orthorhombic NiSi (nickel monosilicide) [Pnma, No. 62], random substitution of silicon by fluorine, 6.2 defects per 100 lattice sites, i.e. 12% of the Si sublattice
functional: PBEsol
remark: many defects may have changed form on relaxing; a cell changed shape, which a film might not allow
typical F–F NN distance: 2.67 Å
typical interatomic distance from fluorine to the closest silicon atom: 2.86 Å
typical interatomic distance from fluorine to the closest nickel atom: 2.01 Å
typical Si–Si NN distance: 2.59 Å
typical interatomic distance from silicon to the closest nickel atom: 2.27 Å
typical Ni–Ni NN distance: 2.63 Å

cubic RhAl (rhodium aluminide) [Pm$\bar{3}$m, No. 221], random substitution of rhodium by fluorine, 11.8 defects per 100 lattice sites, i.e. 24% of the Rh sublattice
functional: PBEsol
remark: the lattice partly rebuilt itself on relaxing
typical F–F NN distance: 2.35 Å
typical interatomic distance from fluorine to the closest rhodium atom: 2.77 Å
typical interatomic distance from fluorine to the closest aluminum atom: 1.89 Å
typical Rh–Rh NN distance: 2.91 Å
typical interatomic distance from rhodium to the closest aluminum atom: 2.51 Å
typical Al–Al NN distance: 2.88 Å

cubic NiSi$_2$ (nickel disilicide) [Fm$\bar{3}$m, No. 225], random substitution of silicon by fluorine, 5.8 defects per 100 lattice sites, i.e. 9% of the Si sublattice
functional: PBEsol
remark: many defects may have changed form on relaxing; not fully relaxed
typical F–F NN distance: 2.80 Å
typical interatomic distance from fluorine to the closest nickel atom: 2.08 Å
typical interatomic distance from fluorine to the closest silicon atom: 1.75 Å
typical Ni–Ni NN distance: 3.66 Å
typical interatomic distance from nickel to the closest silicon atom: 2.28 Å
typical Si–Si NN distance: 2.62 Å